Calculated properties

(001) orthorhombic CsPbBr3 surface (Pnma), Br-terminated, with Cs beneath; r²SCAN+rVV10; calculated surface electronic gap: 3.24 eV
(103) Ge2SeS surface (P21/m), Se-terminated, with S beneath; r²SCAN+rVV10; calculated surface electronic gap: 1.01 eV
(101) KO3 surface (I4/mcm), O-terminated, with O and K2O2 beneath; r2SCAN; calculated surface electronic gap: 1.24 eV
YAl3C3 (P63/mmc), (0001) surface, ending in half a plane of Y over C; r2SCAN; calculated surface electronic gap: 0.00 eV